DFT results

tetragonal Ga3NbZr4 (I4/mcm) by vdW-DF3-opt2 (remark: doubtful: it includes the strain energy of another functional's geometry) -> formation energy -0.53 eV/atom
monoclinic Ti4Sb4TeSe3 (C2) by SCAN+rVV10 (remark: doubtful: it includes the strain energy of another functional's geometry) -> formation energy -0.69 eV/atom
Ti3Cu2 (I4/mmm) by BEEF-vdW (remark: doubtful: it includes the strain energy of another functional's geometry) -> formation energy -0.06 eV/atom
monoclinic Mo2SeTe3 (Pm), ultrathin sheet, 1 layer by rVV10 -> formation energy -0.17 eV/atom
monoclinic GaPd2Ca2 (C2/c) by HSE06 (remark: doubtful: it includes the strain energy of another functional's geometry) -> formation energy -0.86 eV/atom
hexagonal AlGaZn2Zr2 (P-6m2) by PBEsol -> formation energy -0.50 eV/atom
tetragonal Al2GaMn (I4/mmm) by PBEsol -> formation energy -0.17 eV/atom
InMnF3 (Ama2) by PBEsol (remark: not the ground state; doubtful: it relaxed to a cell whose proportions differ from the given one's by over 8%) -> formation energy -1.91 eV/atom
monoclinic RhRuTe4 (P21/c) by r2SCAN+rVV10 (remark: doubtful: it includes the strain energy of another functional's geometry) -> formation energy -0.42 eV/atom
triclinic VNb3O10 (P1) by PBEsol -> formation energy -2.62 eV/atom
hexagonal Cu3Mg2Si (P63/mmc) by PBEsol+D3(BJ) (remark: doubtful: it includes the strain energy of another functional's geometry) -> formation energy -0.28 eV/atom
Pd3AuIn (Cmcm) by r2SCAN+SOC (remark: doubtful: it includes the strain energy of another functional's geometry) -> formation energy -0.34 eV/atom